DFT results

4H-SiC (P63mc), Sc on Si's site next to interstitial H, in its lowest form at each charge by DFT-HSE06 (remark: not checked against measurements) → change in formation energy at a hydrostatic volume change of -1.5% (charge 0) 239 meV, change in formation energy at a hydrostatic volume change of +1.5% (charge 0) -234 meV, change in formation energy at -2% biaxial strain in the (001) plane (charge 0) 647 meV, change in formation energy at +2% biaxial strain in the (001) plane (charge 0) -660 meV, change in formation energy at -1% strain under uniaxial stress along [100] in the most favourable orientation (charge 0) 121 meV, change in formation energy at +1% strain under uniaxial stress along [100] in the most favourable orientation (charge 0) -145 meV